First-principles data

formula; method; remark; theoretical gap without tail states [eV]
amorphous Se₅₀.₅Ge₂₉.₅As₂₀; HSE06; a learned potential made the glass; 1.97
amorphous As₂₇Se₂₂.₄Te₂₁.₆Ge₁₈Si₁₁; HSE06; a learned potential made the glass; 1.69
amorphous As46Ga9S45; HSE06; a learned potential made the glass; 2.13
amorphous Te₅₄.₉As₂₇Se₁₂.₁Sb₆; HSE06; a learned potential made the glass; 1.37
amorphous Te₂₆.₁As₂₄Sb₂₃S₁₅.₄Ge₁₁.₅; r2SCAN+D3; a learned potential made the glass; 1.15
amorphous As₄₇Se₄₁.₅Si₁₁.₅; HSE06; a learned potential made the glass; 2.19
amorphous Se₄₀Si₂₀Te₄₀; HSE06; a learned potential made the glass; 1.90
amorphous Se₅₂.₅As₂₄Ga₁₂Ge₁₁.₅; HSE06; a learned potential made the glass; 2.10
amorphous Se₈₁As₁₉; r2SCAN+D3; a learned potential made the glass; 1.58
amorphous Se₆₅.₅As₂₂S₁₂.₅; r2SCAN+D3; a learned potential made the glass; 1.72
amorphous Te₄₅Se₄₀As₁₀Si₅; r2SCAN+D3; a learned potential made the glass; 1.19
amorphous Se₄₆.₈As₂₇Ge₁₈Te₈.₂; HSE06; a learned potential made the glass; 2.07
amorphous As27Ge18Si11Se44; HSE06; a learned potential made the glass; 2.03
amorphous Te₅₀Se₂₆.₉As₂₃; HSE06; a learned potential made the glass; 1.51
amorphous Se₅₃.₅As₂₄Si₁₁.₅Ga₁₁; HSE06; a learned potential made the glass; 2.36
amorphous Te₄₃.₅Ge₁₈Si₁₆As₁₃Se₉.₅; HSE06; a learned potential made the glass; 1.55